First-principles data

surface reaction CH3OH_ads → CH2OH_ads + H_ads on Mo(110) with 10.7 × 10¹⁴ cm⁻² of preadsorbed F, cell cross-section 1.12 nm^2 by optB88-vdW//rev-vdW-DF2 (remark: the same calculation in rev-vdW-DF2 missed its lab check on clean surfaces' barriers; the layer has a lower arrangement that the search missed; the barrier may be too high, as the path starts above the reactants' lowest state; counts from the reactant's rearranged layer; the top may be too high, as its layer is in a higher form than the reactant's) => energy of the transition state less that on the clean surface, both relative to the gas 0.27 eV
reaction Rh(cod)(Cp)* → Rh(cyclo[CH2CH2CHCHCH2CHCHCH])(Cp)* + H* on Rh(111) precovered with 5.7 NH per nm², 1.57 nm² cell, cod: 1,5-cyclooctadiene by rev-vdW-DF2 (remark: this method missed its lab check on clean surfaces' barriers; it binds differently on the clean surface) => energy of the transition state less that on the clean surface, both relative to the gas 1.02 eV
reaction Ru(EtCp)(dmpd)* → Ru(EtCp)* + dmpd* on Ru(0001) precovered with 5.0 H per nm², 1.59 nm² cell, dmpd: 2,4-dimethylpentadienyl by rev-vdW-DF2 (remark: this method missed its lab check on clean surfaces' barriers; the search may have missed a lower arrangement of the layer; DFT didn't follow the whole path; the clean surface's value is doubtful) => energy of the transition state less that on the clean surface, both relative to the gas -0.01 eV
reaction Ir(EtCp)(cod)* → Ir(cod)* + (EtCp)* on Ir(111) precovered with 0.6 (EtCp) per nm², 1.61 nm² cell, cod: 1,5-cyclooctadiene by r²SCAN+rVV10//rev-vdW-DF2 (remark: the same calculation in rev-vdW-DF2 missed its lab check on clean surfaces' barriers; a lower path, on which other bonds change too, may exist; the saddle is mainly another motion than the bond's breaking; it binds differently on the clean surface; the clean surface's value is doubtful) => energy of the transition state less that on the clean surface, both relative to the gas 0.40 eV